crystal; case; method; remark; nearest-neighbour distance from the molecule's H to surface C [angstrom]; net QTAIM (Bader) charge of the adsorbed species [e]
amorphous Si3N4 with 4.3 NH2 and 4.3 NH per nm², carrying the product of N-H* + Ru(acac)3 → N-Ru(acac)2* + Hacac; H2 adsorbed, cell footprint 2.33 nm²; r2SCAN+rVV10; "one patch of a glass that a learned potential made; the slab has a lower form"; 2.79; 0.00